Calculated properties

NaCl(100) on top of Bi2OS2(001), coincidence cell 2; r2SCAN+rVV10; work of separation: 0.241 J/m2; shortest interatomic distance across the interface: 3.16 Å; interface dipole: -0.0335 eV
KCuO2(010) on top of Ge2Sb2Te5(0001); r2SCAN+rVV10; work of separation: 0.164 J/m2; shortest interatomic distance across the interface: 3.46 Å; interface dipole: -1.24 eV
RuO2(100) on top of NbIr3(110); r2SCAN+rVV10; work of separation: 3.30 J/m2; shortest interatomic distance across the interface: 1.94 Å; work function difference (RuO2 minus NbIr3): 1.84 eV
I4/mmm In(101) on I-42d AgAlS2(101); r2SCAN+rVV10 (remark: this method failed a lab check: work of separation); work of separation: 0.839 J/m2
BeSiN2(010) on top of La2O2S(0001); r2SCAN+rVV10; work of separation: 2.41 J/m2; shortest interatomic distance across the interface: 1.67 Å; interface dipole: 2.40 eV
F-43m ZnSe(110) on Pnma Sb2S3(100); r2SCAN+rVV10; work of separation: 0.254 J/m2; shortest interatomic distance across the interface: 2.53 Å; interface dipole: 0.950 eV
Fm-3m CaS(100) on P-4m2 InGaAs2(100) [zincblende (110)]; r2SCAN+rVV10; work of separation: 0.602 J/m2; shortest interatomic distance across the interface: 2.79 Å; interface dipole: -1.37 eV
RuO2(100) on top of HfSi(110); r2SCAN+rVV10; work of separation: 4.05 J/m2; shortest interatomic distance across the interface: 1.75 Å; work function difference (RuO2 minus HfSi): 1.99 eV
SrTiO3(100) on top of AlP(100), coincidence cell 2; r2SCAN+rVV10; work of separation: 1.99 J/m2; shortest interatomic distance across the interface: 1.84 Å; interface dipole: -1.28 eV
cubic CdS(100) on top of AgIn5Se8(001); r2SCAN+rVV10; work of separation: 0.741 J/m2; shortest interatomic distance across the interface: 2.44 Å; interface dipole: 0.773 eV
AlAs(110) on top of ScAl3N4(010) [wurtzite (11-20)]; r2SCAN+rVV10; work of separation: 1.34 J/m2; shortest interatomic distance across the interface: 1.86 Å; interface dipole: 1.40 eV
KBr(110) on top of rhombohedral Al2O3(01-12); r2SCAN+rVV10; work of separation: 0.480 J/m2; shortest interatomic distance across the interface: 2.56 Å; interface dipole: -0.954 eV